First-principles data

We ran r2SCAN with semicore states on an O atom (bonded to 2 In and 1 Ga at 1.87 to 2.12 Å) in amorphous In-Ga-O with In:Ga = 1:1 (defect-free, melt-quenched sample 2) (remark: such values missed their lab check; a learned potential made the glass) and found that its quadrupole coupling C_Q of ¹⁷O is 3.89 MHz.
When the gas-phase dissociation Si(OH)2(OMe)2 → Si(OH)(OMe)2 + OH is calculated with r2SCAN-D4//ωB97X-D3(BJ) (remark: not checked against measurements), the bond dissociation energy at 0 K is 5.62 eV.
We ran RPBE//rev-vdW-DF2 on adsorbed SiI2 on Co/Si-terminated CoSi2(110) (remark: the same calculation in rev-vdW-DF2 missed its lab check; an adsorbate has partly split) and found that its adsorption energy (negative if bound) is -1.67 eV and its formation energy (against HI(g), SiH4(g) and H2(g)) is -1.70 eV.
We ran RPBE//r2SCAN+rVV10 on the reaction SiH4(g) → SiH3* + H* (dissociative adsorption) at two neighbouring atoms of a step's edge (bare Si and bare Si) on otherwise H-passivated Si(001)-2×1 surface with non-rebonded SB steps (4.73 nm² supercell) (remark: r2SCAN+rVV10 missed its lab check on barriers; a spin crossing wasn't calculated) and found that its activation barrier (from the adsorbed state) is 0.22 eV, its transition-state energy (relative to the separated reactants) is 0.39 eV, its reverse barrier is 2.09 eV and its overall barrier (largest rise from any state to a later one) is 0.39 eV.
We ran HSE06 on r2SCAN geometries on an H atom (of a hydroxyl; nearest O at 1.026 and 1.47 Å; its O has Ga at 1.96 Å (which has 5 O), In at 2.40 Å (6 O), In at 2.53 Å (4 O), In at 2.57 Å (6 O)) at interstitial H (charge -1; as a hydroxyl; nearest metals In at 2.3 Å, Ga at 2.5 Å, In at 2.5 Å, Ga at 2.8 Å and Zn at 3.0 Å) in a-InGaZnO4 model prepared by cooling at 3 K/ps (remark: such values missed their lab check, which had only other elements; a learned potential made the glass; metals trap two of the electrons, and in HSE06 such forms are almost never as stable as charge +1) and found that its quadrupole coupling C_Q of ²H is 0.136 MHz and its field-gradient asymmetry η is 0.11.
We ran PBE0-D3(BJ)//ωB97X-D3(BJ) on dissociative ionization of gaseous HfHF into HfH + F⁺ + 2 e⁻ by electron impact (remark: not checked against measurements) and found that its thermochemical threshold energy at 0 K is 24.18 eV.
When the reaction P (adatom) + Si (top layer) → P (top layer) + Si (adatom) (an adatom's exchange into the top layer) on clean strained-Si (001) surface (2×1, −3.0% in-plane strain) (2.22 nm² supercell) is calculated with RPBE//r2SCAN+rVV10 (remark: not checked against measurements), the activation barrier is 0.96 eV and the reverse barrier is 0.68 eV.
When the gas-phase reaction [Sc(NCO)3]2 → 2 Sc(NCO)3 is calculated with a collision-limit estimate on r2SCAN-D4//PBE0-D3(BJ) (remark: not checked against measurements), the log10 of an upper bound on the high-pressure rate constant in s⁻¹ (200 °C) is -4.2, the log10 of an upper bound on the high-pressure rate constant in s⁻¹ (300 °C) is -0.1 and the log10 of an upper bound on the high-pressure rate constant in s⁻¹ (400 °C) is 2.8.
When the etch step (*O)2SiF2 + HF(g) + HF(g) → (*O)SiF3 + *OH + HF(g) (HF breaking the Si-O back bond, with a second HF as the proton's relay) on (0001) face of alpha-quartz SiO2 bearing 9.7 fluorine atoms per square nanometer (cell area 1.44 nm²) is calculated with r2SCAN+rVV10, the length of the new Si-F bond in the product is 1.56 Å and the length of the new O-H bond in the product is 0.96 Å.
We ran PBEsol on the step edge parallel to [011] between (100) terraces of cubic TiN [No. 225] (unreconstructed monolayer-high step on vicinal (9 -1 1) with 13.4 Å wide terraces, second most favorable edge termination in PBEsol at the midpoint of the chemical potential range, 3-fold Ti as its least coordinated atom, N-deficient by 0.5 atoms per step repeat compared with bulk plus terraces, average for 5-fold coordinated Ti with a 2.53 Å bond cutoff) and found that its outward displacement from the bulk site (normal to the vicinal surface) is -0.10 Å, its mean change in its bond lengths from the bulk is -1.1 % and its centre of its occupied d states (relative to the Fermi level) is -3.46 eV.
We ran rev-vdW-DF2//r2SCAN+rVV10 on the reaction N-H* + SiH3(NiPr2) → N-SiH2(NiPr2)* + H2 (first ligand exchange) on β-phase Si3N4(0001) at coverages of 6.0 NH2 nm⁻² and 6.0 NH nm⁻² (cell area 1.50 nm²) (remark: not checked against measurements) and found that its adsorption energy before reaction (negative if bound) is -0.49 eV, its reaction energy (from the separated reactants to the separated products) is -0.90 eV, its reaction energy (from the separated reactants to the separated products, at the best site found) is -0.94 eV, its reaction energy (from the separated reactants to the adsorbed products, before desorption) is -0.99 eV and its desorption energy of the gaseous product is 0.08 eV.
We ran PBEsol + Boltzmann transport on orthorhombic NbPd2 [No. 71] (remark: the same calculation in r2SCAN missed its lab check) and found that its phonon-limited resistivity at 673 K (along a) is 20.5 μΩ cm, its phonon-limited resistivity at 673 K (along b) is 22.9 μΩ cm, its phonon-limited resistivity at 673 K (along c) is 46.4 μΩ cm and its phonon-limited resistivity at 673 K (averaged over directions) is 26.3 μΩ cm.
We ran ωB97M-V//ωB97X-D3(BJ) on the gas-phase dissociation Mo(CO)2(PH3)⁺ → Mo(CO)2 + PH3⁺ (remark: not checked against measurements; a ground state's spin is unsure) and found that its dissociation energy at 0 K is 4.76 eV.
When initially bare Cu(111), after adsorbing 6.1 N per nm² (0.66 nm² cell) is calculated with r2SCAN+rVV10 (remark: a rebuilt layer, which a real surface needn't reach; this method missed its lab check on level shifts), the work function is 4.90 eV and the change in work function from the unmodified surface is -0.05 eV.
When the aqueous oxidation of the Ge-Ge bond of GeH3-GeH3 (a cluster model of germanium) by peracetic acid (extra explicit H2O: 3, etchant: 1 mol/L, mechanism: one-step oxidation) is calculated with ωB97M-V/SMD//B3LYP-D4 (remark: this method missed its lab check; probably too high, as this functional overestimates saddles with a long O-O bond), the Gibbs energy of the transition state relative to the separated reactants (2 Ge-O bonds form, Ge-Ge breaks and O-O breaks, 25 °C) is 156.3 kJ/mol.
When tetragonal (P42/nmc) ZrO2 with Al on 6.25% of the cation sites and Ta on 6.25% of the cation sites (stress-free, one quasi-random Zr28Al2Ta2O64 cell) is calculated with HSE06 (remark: not checked against measurements; the tetragonal cell is distorted, and is tetragonal only on average), the computed band gap (counting any defect levels) is 5.47 eV.